rev-vdW-DF2 predicts that NCH2CHN(a) → NCHCHN(a) + H(a) on NiAl(110)-Al/Ni has a C-H distance in the transition state (breaking bond) of 1.54 Å, a magnitude of the transition state's imaginary frequency (rigid slab) of 901 cm-1, a net Bader charge on the adsorbate in the transition state of -2.58 e and a zero-point correction to the forward barrier of -0.16 eV. r²SCAN-D4//ωB97X-D3(BJ) gives the dissociation of TeO2(OH)2 into TeO(OH)2 and O in the gas phase (remark: not checked against measurements) a bond dissociation energy at 0 K of 2.24 eV. r²SCAN+rVV10 predicts that 1L H-MoSTe (Te-Mo-S, Te side down) on 1L WSe2 in the AbA BaB configuration (stacking listed bottom to top, anions in uppercase, layers strained to a common in-plane lattice constant) (remark: not checked against measurements) has a valence band maximum relative to the vacuum above (at Γ) of -6.125 eV, a share of the valence band maximum on layer 1 from the bottom of 2 %, a share of the valence band maximum on layer 2 from the bottom of 98 %, a conduction band minimum relative to the vacuum above (at K) of -5.230 eV, a share of the conduction band minimum on layer 1 from the bottom of 100 % and a share of the conduction band minimum on layer 2 from the bottom of 0.00 %. r²SCAN+rVV10 predicts that the etch step (*Si)2SiF2 + HF(g) + H2O(g) → (*Si)SiF3 + *SiH + H2O(g) (HF breaking the Si-Si back bond, with H2O as the proton's relay; once the site has reacted with 1 HF) on Si0.5Ge0.5(100)(2×1) with two H per dimer (one on each atom) (reacting Si initially bonded to two F (1.60, 1.61 Å) and two Si (2.34, 2.35 Å), breaking the 2.35 Å bond, cell area 1.22 nm²) (remark: its k-points omit Γ, so the gap may be too wide; one random arrangement of the alloy) has a lowest unoccupied level of the slab (after the step, with any gaseous product gone, relative to vacuum) of -3.55 eV. CCSD(T)//ωB97X-D3(BJ) gives the gas-phase dissociative ionization e⁻ + CHFClBr → CHClBr + F⁺ + 2 e⁻ a thermochemical threshold energy at 0 K of 21.92 eV. LAK on r²SCAN geometries predicts that an O atom (bonded to 1 In and 3 Zn; 2.70 Å from the defect) at an O vacancy holding one H (charge +1; as H on metal; the missing O was bonded to 3 In and 1 Zn; nearest metals In at 1.9 Å, Zn at 2.0 Å, In at 2.5 Å, In at 3.1 Å and Zn at 3.5 Å) in a-In–Ga–Zn–O with cation ratio In:Ga:Zn = 4:2:3 (remark: such values missed their lab check; a learned potential made the glass) has a quadrupole coupling C_Q of ¹⁷O of -2.07 MHz. optB88-vdW//PBE0-D3(BJ) gives the gas-phase reaction NiCp2 → NiCp + Cp (remark: not checked against measurements) a reaction enthalpy at 298 K of 341.9 kJ/mol. harmonic transition-state theory on RPBE//rev-vdW-DF2 gives the reaction BHF* → BH* + F* on Rh(211) (remark: a lower path, on which other bonds change too, may exist) a log10 of the forward rate constant in s⁻¹ (200 °C) of 1.5, a log10 of the forward rate constant in s⁻¹ (300 °C) of 3.4, a log10 of the forward rate constant in s⁻¹ (400 °C) of 4.7 and a log10 of the backward rate constant in s⁻¹ (300 °C, per site at unit coverages) of 1.8. HSE06 hybrid DFT predicts that Mn on W's site beside a vacancy of S in free-standing monolayer 2H-WS2 (remark: such sites, shapes and spins missed their lab check) has a distance from the Mn atom to its nearest neighbour, S (charge +1) of 2.28 Å, a Bader charge of the Mn atom (charge +1) of 1.08 e, a distance from the Mn atom to its nearest neighbour, S (charge 0) of 2.30 Å, a Bader charge of the Mn atom (charge 0) of 1.04 e, a distance from the Mn atom to its nearest neighbour, S (charge -1) of 2.30 Å and a Bader charge of the Mn atom (charge -1) of 1.08 e. B3LYP-D4/C-PCM with 12 explicit outer waters predicts that [Cu(C2O4)(H2O)]⁻(aq) (T-shaped, singlet, ligand bound by 2 carboxyl O; ligand, in any protonation state: oxalate) has a mean bond length from Cu to the ligand's carboxyl O of 2.114 Å, a mean bond length from Cu to water of 1.930 Å, a number of hydrogen bonds donated to the outer waters of 2 and a number of hydrogen bonds accepted from the outer waters of 7. r²SCAN+rVV10 predicts that a coherent epitaxial Fe film on Co(0001) has a lower principal misfit strain (positive if stretched) (against its own bcc (110)) of -13.7 %, a higher principal misfit strain (positive if stretched) (against its own bcc (110)) of 5.7 % and a biaxial misfit strain (positive if stretched) (against fcc (111) at the same volume per atom) of -3.1 %. LC-ωPBE-D3(BJ)/SMD//B3LYP-D4 with no outer waters predicts that the aqueous conversion of [Cu(CH2N5)(H2O)5]⁺ (octahedral, doublet, ligand bound by 1 ring N) to [Cu(CH2N5)(H2O)4]⁺ (square pyramidal, doublet, ligand bound by 1 ring N) (balanced by liquid water; ligand, in any protonation state: 5-aminotetrazolate) (remark: not checked against measurements) has a standard Gibbs energy change at 25 °C of -4.4 kJ/mol. r2SCAN meta-GGA gives an O atom (bonded to 1 In and 2 Zn; 3.80 Å from the defect) at interstitial H (charge -1; as a hydroxyl; nearest metals In at 2.7 Å, In at 2.8 Å, In at 2.9 Å, Ga at 2.9 Å and Ga at 2.9 Å) in a-In–Ga–Zn–O with cation ratio In:Ga:Zn = 2:1:1 (remark: not checked against measurements; a learned potential made the glass; metals trap two of the electrons, and in HSE06 such forms are almost never as stable as charge +1; includes a lasting rearrangement of the glass; without the cell's charged background, about 0.2 eV higher per unit of positive charge; with the core hole its sign may differ) an initial-state O 1s binding-energy shift (relative to its element's mean in the defect-free film) of -0.11 eV and an initial-state O 1s binding-energy shift (relative to the same atom without the defect) of 0.40 eV. harmonic transition-state theory on r²SCAN+rVV10//rev-vdW-DF2 predicts that the reaction CuI* + BH2* → Cu* + BH2I* on Cu(111) (remark: the same calculation in rev-vdW-DF2 missed its lab check on barriers; no saddle was found on the path; a reactant or product has no intact minimum) has a log10 of the forward rate constant in s⁻¹ (200 °C, per site at unit coverages) of 9.3, a log10 of the forward rate constant in s⁻¹ (300 °C, per site at unit coverages) of 10.0 and a log10 of the forward rate constant in s⁻¹ (400 °C, per site at unit coverages) of 10.5. HSE06 on r²SCAN geometries gives a Ga atom (bonded to 4 O; 3.56 Å from the defect) at an O vacancy holding one H (charge -1; as H on metal; the missing O was bonded to 3 Ga; nearest metals Ga at 1.4 Å, Ga at 1.6 Å, Ga at 2.2 Å, Ga at 3.4 Å and Zn at 3.4 Å) in amorphous Ga-Zn oxide (Ga:Zn = 2:1) (remark: such values missed their lab check; a learned potential made the glass; metals trap two of the electrons, and in HSE06 such forms are almost never as stable as charge +1) a quadrupole coupling C_Q of ⁷¹Ga of -9.3 MHz. r2SCAN meta-GGA gives an O atom (bonded to 1 Ga and 3 Zn; 3.61 Å from the defect) at an O vacancy (charge +2; the missing O was bonded to 1 Ga and 2 Zn; nearest metals Ga at 1.8 Å, Zn at 2.1 Å, Zn at 2.2 Å, Ga at 3.2 Å and Zn at 3.5 Å) in amorphous Ga-Zn-O with Ga:Zn = 1:1 (remark: not checked against measurements; a learned potential made the glass; without the cell's charged background, about 0.2 eV higher per unit of positive charge; with the core hole its sign may differ) an initial-state O 1s binding-energy shift (relative to its element's mean in the defect-free film) of -0.12 eV and an initial-state O 1s binding-energy shift (relative to the same atom without the defect) of -0.14 eV. rev-vdW-DF2 gives an adlayer of SiH on the Si termination of C54-structured TiSi2(111) (in-plane cell area 1.36 nm²) (remark: not checked against measurements) a mean formation energy per adsorbate (0.7 per nm², against SiH4(g) and H2(g)) of -0.17 eV. transition-state theory on r²SCAN+rVV10 gives the etch step CH3Cl(g) → CH3 (on 1 O) + Cl (on 2 Zn) (CH3Cl breaking its C-Cl bond) on wurtzite-phase ZnO (10-10) surface without adsorbates (simulation cell of 1.34 nm²) (remark: not checked against measurements) a log10 of the rate of crossing the barrier in s⁻¹ (from the gas at 1 Torr, per free site, 250 °C) of -2.4, a log10 of the rate of crossing the barrier in s⁻¹ (from the gas at 1 Torr, per free site, 600 °C) of -0.3, a log10 of the rate constant of crossing the barrier in s⁻¹ (from the adsorbed state, 25 °C) of -7.8, a log10 of the rate constant of crossing the barrier in s⁻¹ (from the adsorbed state, 250 °C) of 0.7 and a log10 of the rate constant of crossing the barrier in s⁻¹ (from the adsorbed state, 600 °C) of 5.3. PBE0-D3(BJ)/SMD//B3LYP-D4 gives the aqueous cleavage of the Ge-N bond of Ge(OH)3-NHGeH3 (a cluster model of germanium oxynitride) by H3PO4 (3 further explicit waters, etchant at 1 mol/L, associative path) (remark: this method missed its lab check; the change with temperature is unreliable) a log10 of the Eyring rate per bond in s⁻¹ (80 °C, 1 mol/L of etchant) of 6.8 and a log10 of the Eyring rate per bond in s⁻¹ (160 °C, 1 mol/L of etchant) of 7.7. PBE0-D3(BJ) gives the gas-phase reaction Ge(EtCp)2 → Ge(EtCp) + EtCp (remark: not checked against measurements) a bond dissociation enthalpy at 298 K of 260.5 kJ/mol and a reaction entropy at 298 K and 1 bar of 207 J/(mol K). ωB97M-V//PBE0-D3(BJ) gives the gas-phase reaction Sn(iPr)4 → SnH(iPr)3 + propene (remark: not checked against measurements) an activation enthalpy at 298 K (one step) of 312.5 kJ/mol, a Gibbs energy of activation at 298 K and 1 bar (one step) of 314 kJ/mol, a Gibbs energy of activation at 500 K and 1 bar (one step) of 313 kJ/mol and a Gibbs energy of activation at 700 K and 1 bar (one step) of 312 kJ/mol. HSE06 hybrid DFT gives Cr at the La position in hexagonal La2O3 (ground-state structure at each charge state q) (remark: the supercell may bias an open shell's anisotropy; not checked against measurements) a slope of the formation energy with tensile biaxial strain in the (001) plane (charge +1, Fermi level at the valence band top) of 190 meV/% and a slope of the formation energy with tensile strain under uniaxial stress along [100] (charge +1, Fermi level at the valence band top) of 32 meV/%. HSE06 ΔSCF gives the mean line of the regular Al atoms inside the amorphous Al2O3 in a stack of (100)-oriented orthorhombic HfO2 on amorphous Al2O3 (remark: one small model of the interface) a core-level Al 2p binding energy (from the valence band maximum of orthorhombic HfO2, calibrated to one measured line) of 71.51 eV. HSE06 on r²SCAN geometries gives an O atom (bonded to 1 In and 2 Zn; to 1 In and 3 Zn without the defect; 1.69 Å from the defect) at interstitial H (charge -1; as a hydroxyl; nearest metals Ga at 2.4 Å, In at 2.5 Å, Zn at 2.7 Å, In at 2.9 Å and In at 3.0 Å) in amorphous InGaZnO4 with a low mass density of 4.75 g cm⁻³ (remark: such values missed their lab check; a learned potential made the glass; metals trap two of the electrons, and in HSE06 such forms are almost never as stable as charge +1) a quadrupole coupling C_Q of ¹⁷O of 3.28 MHz.